First-principles data

| compound | space group | system | theory | remark | result |
|---|---|---|---|---|---|
| MoFe2Pt3 | No. 123 | - | PBEsol+DMFT | - | maximum dynamically screened moment of a d shell in the paramagnetic state 2.653 Bohr magnetons; largest instantaneous d-shell magnetic moment 2.854 Bohr magnetons |
| chalcopyrite CuBSe2 | - | Bi(Se) center, 5% Bi | DD-RSH-CAM | doubtful: a hybrid seldom loses a moment, so this one has probably kept a false state from its start | calculated widest band gap in the vicinity of the Fermi level 1.630 eV; calculated gap between the highest occupied and lowest unoccupied levels 0.000 eV; total magnetic moment per cell 0.000 Bohr magnetons; max. atomic spin moment m_s 0.000 Bohr magnetons |
| Al4PAsSb2 | No. 25 | - | DFT-HSE06 | - | calculated widest band gap in the vicinity of the Fermi level 1.262 eV; calculated gap between the highest occupied and lowest unoccupied levels 1.262 eV |
| LaBiO2IBr | No. 44 | - | HSE06+D3 | - | calculated bandgap energy 2.78 eV |
| Pt2Co3Rh5Ni6 | Fmm2 | - | DFT-r2SCAN | - | crystal density 11.92 g/cm^3; ⟨d_NN⟩ 2.513 angstrom; lattice parameter a 5.239 angstrom; lattice parameter b 7.306 angstrom; cell length c 20.87 angstrom; average distance from Co to its 12 nearest neighbors 2.610 angstrom |
| Hf4TiN5 (001) | No. 87 | 8.9 Å film | DFT-r2SCAN | - | work function Φ 1.99 eV |
| P2S5 | C2/c | As substituting for S (site 2 of 3), 1 in 40 | DFT (LDA) | doubtful | calculated widest band gap in the vicinity of the Fermi level 0.428 eV |
| Pt2Ni3Sn4 | No. 156 | neutral Sn(Pt) center (8-fold site), 36-atom cell, from the pure elements | PET-OMat-S (machine-learned potential) | - | defect formation enthalpy ΔH_f 1.57 eV |